{"compound": "α-cristobalite SiO2(101) with 4.9 single silanols per nm²", "system": "band of the O-H stretch of hydrogen-bonded OH bonded to Hf and Si (one mode per cell) at the reacting site after the step O-HfCl3* + H2 → O-HfHCl2* + HCl (earlier: HfCl4 binds at O-H and loses Cl as HCl), 1.6 nm² cell", "method": "PBEsol", "remark": "not checked against measurements; the product may have lower forms; rough, from few k-points", "infrared band strength per cell, summed over the two in-plane axes [km/mol]": 770}
{"compound": "bare Ru(0001)", "system": "band of the umbrella of CH3 bonded to In (2 modes per cell) at the reacting site after the step InMe3 → InMe2* + Me*, 1.0 nm² cell", "method": "rev-vdW-DF2", "remark": "not checked against measurements; the product may have lower forms", "IR band intensity per simulation cell (electric field along the surface normal) [km/mol]": 18}
{"compound": "a-InGaZnO4 surface at a coverage of 6.9 OH/nm²", "system": "band of the rock of CH3 bonded to C (mixed with the C-C stretch of CH3 bonded to C; the lower in wavenumber of 2 such; one mode per cell) at the reacting site before the step O-SiH2(NEt2)* + H2O → O-SiH2(OH)* + HNEt2 (earlier: SiH2(NEt2)2 binds at O-H and loses NEt2 as HNEt2), slab model with a cell area of 1.2 nm²", "method": "PBEsol", "remark": "not checked against measurements; one small patch, and a learned potential made the glass; rough, from few k-points", "infrared band strength per cell, summed over the two in-plane axes [km/mol]": 0.0}
{"compound": "Ge(100)-(2×1), with one SH and one H on each dimer, and every SH on the same side of the row", "system": "band of the Hf-Cl stretch of Cl bonded to Hf (the lower in wavenumber of 2 such; one mode per cell) at the reacting site after the step S-H* + HfCl4 → S-HfCl3* + HCl, 1.3 nm² cell", "method": "rev-vdW-DF2", "remark": "not checked against measurements; the product may have lower forms", "IR band intensity per simulation cell (electric field along the surface normal) [km/mol]": 0.7}
{"compound": "clean Mo(110)", "system": "band of the C-H stretch of CH2 bonded to two Mo and N (the lower in wavenumber of 2 such; one mode per cell) at the reacting site after the step NMe2* → MeN=CH2* + H* (earlier: NMe2 is adsorbed alone), slab model with a cell area of 1.1 nm²", "method": "rev-vdW-DF2", "remark": "not checked against measurements; the product may have lower forms", "IR band intensity per simulation cell (electric field along the surface normal) [km/mol]": 0.1}
{"compound": "(110)-oriented silicon with hydrogen surface termination outside the reaction site", "system": "band of the antisymmetric Sn-H stretch of SnH3 bonded to Si (one mode per cell) at the reacting site after the step SnH4(g) → SnH3* + H* (at two bonded surface atoms (bare Si and bare Si)), slab model with a cell area of 1.3 nm²", "method": "PBEsol", "remark": "not checked against measurements; the product may have lower forms; rough, from few k-points", "infrared band strength per cell, summed over the two in-plane axes [km/mol]": 260}
{"compound": "NH2/NH-terminated β-Si3N4(0001) (6.0 NH2 nm⁻², 6.0 NH nm⁻²)", "system": "band of the rock of NH2 bonded to Si (the lower in wavenumber of 2 such; one mode per cell) at the reacting site after the step N-MoF5* + NH3 → N-MoF4(NH2)* + HF (earlier: MoF6 binds at N-H and loses F as HF; one surface proton had also moved), slab model with a cell area of 1.5 nm²", "method": "rev-vdW-DF2", "remark": "not checked against measurements; the product may have lower forms", "IR band intensity per simulation cell (electric field along the surface normal) [km/mol]": 1.2}
{"compound": "hydroxylated monoclinic HfO2(-111), with 2.3 terminal OH and 2.3 bridging OH per nm²", "system": "band of the symmetric C-O stretch of O bonded to C and Hf (mixed with the C-C stretch of C bonded to C and two O; one mode per cell) at the reacting site after the step OH* + CF3COOH → O2CCF3* + H2O, 1.3 nm² cell", "method": "PBEsol", "remark": "not checked against measurements; the product may have lower forms", "IR band intensity per simulation cell (electric field along the surface normal) [km/mol]": 37}
{"compound": "hydroxylated (0001) surface of α-Al2O3 at a bridging OH coverage of 15.3 nm⁻²", "system": "band of the antisymmetric deformation of SiH3 bonded to O (mixed with the O-Si stretch of SiH3 bonded to O; 2 modes per cell) at the reacting site after the step O-H* + SiH3(NSi2H6) → O-SiH3* + disilazane, slab model with a cell area of 1.4 nm²", "method": "r2SCAN+rVV10", "remark": "not checked against measurements; the product may have lower forms", "IR band intensity per simulation cell (electric field along the surface normal) [km/mol]": 41}
{"compound": "saturated AlN(10-10) with one Al–OH bond per topmost Al and one N–H bond per topmost N", "system": "band of the antisymmetric N-C stretch of CH3 bonded to N (3 modes per cell) at the reacting site after the step O-H* + Hf(NMe2)4 → O-Hf(NMe2)3* + HNMe2, slab model with a cell area of 0.9 nm²", "method": "rev-vdW-DF2", "remark": "not checked against measurements; the product may have lower forms", "IR band intensity per simulation cell (electric field along the surface normal) [km/mol]": 15}
{"compound": "sphalerite-type ZnS(110) with a 2:1 mix of molecular and dissociated (SH + H) H2S, totaling one molecule per surface Zn", "system": "band of the scissor of SH2 bonded to Zn (2 modes per cell) at the reacting site after the step S-H* + HfCl4 → S-HfCl3* + HCl, slab model with a cell area of 1.2 nm²", "method": "PBEsol", "remark": "not checked against measurements; the product may have lower forms; rough, from few k-points", "infrared band strength per cell, summed over the two in-plane axes [km/mol]": 100}
{"compound": "hydroxylated hexagonal La2O3(0001) surface with 10.0 OH/nm²", "system": "band of the O-H stretch of weakly hydrogen-bonded OH bonded to three La (the higher in wavenumber of 2 such; 2 modes per cell) at the reacting site before the step O-H* + MoO2Cl2 → O-MoO2Cl* + HCl, slab model with a cell area of 1.2 nm²", "method": "PBEsol", "remark": "not checked against measurements; one of several forms of this termination; rough, from few k-points", "infrared band strength per cell, summed over the two in-plane axes [km/mol]": 460}
{"compound": "clean Ir(111)", "system": "band of the symmetric Mo-O stretch of O bonded to Ir and Mo (one mode per cell) at the reacting site after the step MoO2Cl2 → MoO2Cl* + Cl*, slab model with a cell area of 1.0 nm²", "method": "PBEsol", "remark": "not checked against measurements; the product may have lower forms", "IR band intensity per simulation cell (electric field along the surface normal) [km/mol]": 0.7}
{"compound": "clean Rh(111)", "system": "band of the C-H stretch of CH bonded to two C and Rh (the lower in wavenumber of 2 such; one mode per cell) at the reacting site before the step C5H5* + H* → CpH (earlier: CpH dissociates at a bond to H), slab model with a cell area of 1.0 nm²", "method": "rev-vdW-DF2", "remark": "not checked against measurements", "IR band intensity per simulation cell (electric field along the surface normal) [km/mol]": 0.2}
{"compound": "bare GaN(10-10)", "system": "band of the antisymmetric N-C stretch of CH3 bonded to N (mixed with the rock of CH3 bonded to N; the higher in wavenumber of 2 such; 2 modes per cell) at the reacting site after the step Hf(NMe2)4 → Hf(NMe2)3* + NMe2*, 1.0 nm² cell", "method": "PBEsol", "remark": "not checked against measurements; the product may have lower forms", "IR band intensity per simulation cell (electric field along the surface normal) [km/mol]": 0.4}